Simulation summary

Compound & Symmetry & Case & Theory & Remark & Result \\
\hline
monoclinic Pb₃SSe₂ & C2/c & neutral native Se interstitial (Seᵢ), 36-atom host supercell & HSE06 & - & theoretical widest gap near the Fermi level 0.669 eV; theoretical gap between filled and empty levels 0.669 eV \\
monoclinic Ni₃Al₈ & C2/m & Cu on the Ni site (Cu_Ni) (next to 12 Al), on 1 of 9 sublattice sites & r2SCAN+rVV10 & - & substitution energy 0.81 eV \\
orthorhombic YCuPbS₃ & Pnma & Bi on the Pb site (Bi_Pb), on 1 of 8 sublattice sites & r²SCAN & - & substitution energy 1.86 eV \\
Y4RuCu2Zn & R-3m & (11-20) surface, 4.9 Å film & HSE06 & doubtful: it includes the strain energy of another functional's geometry & surface energy 1.05 J/m² \\
In2Ga2P3As & - & (11-20) film, about 10 Å thick (on the ordered crystal's own axes), with Sb for the outermost As & HISS & - & ionization potential 5.62 eV \\
KZnP & - & (11-20) film, ~8 Å thick, outermost K replaced by Na & LDA & - & theoretical band gap 1.35 eV \\
tetragonal KInTe₂ & I4/mcm & neutral K vacancy defect (Vac_K), 32-atom host supercell & r²SCAN & doubtful: the moment doesn't fit the electron count, so bands are partly filled on this k-mesh & net spin moment of the cell 0.839 μB; largest spin moment on one atom 0.038 μB \\
monoclinic TbTaO₄ & C2/c & - & MACE-MPA-0 (machine-learned potential) & - & formation energy -3.45 eV per atom \\
(0001)-oriented hexagonal Mg₂RuSn surface & P6₃/mmc & film 8.6 angstroms in thickness & HSE06 & - & density of states within about 0.2 eV of the Fermi level 0.475 states/eV per atom \\
monoclinic Sr₂GeS₄ & P2₁/m & Lu on the Sr site (Lu_Sr) (site 2 of 2), on 1 of 8 sublattice sites & AK13 & - & theoretical widest gap near the Fermi level 1.360 eV; theoretical gap between filled and empty levels 0.924 eV \\
Nb2W3Mo2 & R-3m & neutral Nb vacancy, 28-atom cell, from the pure elements & r2SCAN-L & doubtful: it includes the strain energy of another functional's geometry & formation energy 3.73 eV \\
(100)-oriented orthorhombic Ni₂AuZn surface & Pmmn & film 10.6 angstroms in thickness & LDA & - & theoretical band gap 0.00 eV \\